At the HSE06+D3 level, C10H3Br2Cl2IN2 (P1, No. 1) shows a calculated smallest valence-to-conduction band gap at the same k-point of 4.236 eV.
According to PET-OMat-S (machine-learned potential), Fe3NiS6 (R-3) has a cell volume per atom of 15 Å³/atom.
At the PET-OMat-S (machine-learned potential) level, Ga8N4P2SbAs (Cm) shows a lowest zone-center optical phonon frequency (negative if imaginary) of 17.08 1/cm.
At the EAM (force field) level, PtTaW2 (Fm-3m, No. 225) shows a cell volume per atom of 17 Å³/atom.